Simulation summary

beta-Ga2O3 (C2/m), N on O's site, charge 0, spin 1/2, on the O site with 3 Ga at a mean 1.87 Å, about Cs symmetry, nucleus: Ga with 4 O at 1.83 to 1.86 Å, 3.39 Å from the atom with the most spin, mean of 2 alike by PBEsol on HSE06 geometries (remark: the isotropic part lacks core polarization) -> ⁶⁹Ga isotropic hyperfine coupling -9.16 MHz, ⁶⁹Ga anisotropic hyperfine parameter b (A∥ = a + 2b) 0.46 MHz
wurtzite GaN (P63mc), hydrogen interstitial (H_i), charge 0, spin 1/2, about C3v symmetry, nucleus: Ga with 4 N at 1.94 to 1.96 Å, 3.8 Å from the atom with the most spin, mean of 3 alike by DD-PBE0 on HSE06 geometries (remark: this charge is never the stable one; rough, as it's sensitive to the k-mesh; the isotropic part lacks core polarization) -> ⁶⁹Ga isotropic hyperfine coupling 10.6 MHz, ⁶⁹Ga anisotropic hyperfine parameter b (A∥ = a + 2b) 1.07 MHz